DFT results

Crystal	Space group	System	Method	Result
TiFe3Ge8	C222	-	LDA	mean atomic volume 14 Å³ per atom
orthorhombic CoNiCu2	Imm2	+1.5% axial strain in the [001] direction	EAM (force field)	elastic strain energy 1.425 meV per atom; applied uniaxial stress (σ > 0 for tension) 2.572 GPa